Simulation summary

## Li2PbSiSeS3 (space group Cm)
DFT-r2SCAN results
ΔE(VB1–VB2): 0.18 eV

## KPbSbBr6 (space group P-31c)
r2SCAN+rVV10 results
ΔE(VB1–VB2): 0.00 eV

## Pt2In14Ga3O8F15 (space group R-3)
DFT-r2SCAN results
ΔE(VB1–VB2): 0.00 eV

## Dy2HgO4 (space group C2/m)
DFT-r2SCAN results
ΔE(VB1–VB2): 0.04 eV